Calculated properties

Crystal & Symmetry & Case & Functional & Remark & Result \\
\hline
NbV4In & #216 & v(Nb)⁰, 24-atom simulation cell & r2SCAN meta-GGA & - & average nearest-neighbor outward relaxation at the defect site 0.023 Å; max. displacement of host atoms 0.037 Å \\
Cd3Hg4Te7 & #8 & Ga(Hg) (site 1 of 4), sublattice concentration 1/8 & HSE06 hybrid DFT & - & calculated largest energy gap near the Fermi level 0.372 eV; calculated HOMO-LUMO gap 0.000 eV \\
InGa3Sb4 & Pm & neutral Ga vacancy (site 2 of 3), 32-atom cell, from the pure elements & r2SCAN meta-GGA & - & formation enthalpy 2.47 eV \\
Zr5NiSb3 & #193 & Co(Ni), x_Co = 25% & r2SCAN meta-GGA & - & mean density of states in a window of roughly ±0.4 eV centred on EF 0.636 states/eV per atom \\
A15 V3Ni & - & Nb(V), sublattice concentration 1/24 & HISS & doubtful: the cell isn't fully relaxed & mean density of states in a window of roughly ±0.4 eV centred on EF 0.764 states/eV per atom \\
Ni2Ge & #194 & Sn(Ge), sublattice concentration 1/12 & r²SCAN+SOC & - & substitution energy E_sub 0.60 eV \\
Cu2TeBr6 & R-3 & sheet, 2 layers & rVV10 & - & ionization potential 5.96 eV \\
Na3Cu3P2Se2S6 & #1 & - & DFT (PBEsol) & - & atomic volume 20.6 Å³/atom \\
Ru2Rh3Pt4(100) surface & #12 & 16.4 Å slab & r2SCAN meta-GGA & - & average nearest-neighbor distance 2.637 Å; distance between the top and bottom atomic planes of the slab 15.59 Å; separation of the closest pair of atoms 2.585 Å \\
Ba3SrNb2O9 & #164 & - & HSE06 hybrid DFT & - & calculated largest energy gap near the Fermi level 4.455 eV; calculated HOMO-LUMO gap 4.455 eV \\
A15 V3Sn & Pm-3n & Ti substituting for Sn, 12.5% Ti & r2SCAN meta-GGA & - & mean density of states in a window of roughly ±0.4 eV centred on EF 1.197 states/eV per atom \\
Sc4Rh2Ga & #166 & - & r2SCAN meta-GGA & - & atomic volume 19.1 Å³/atom \\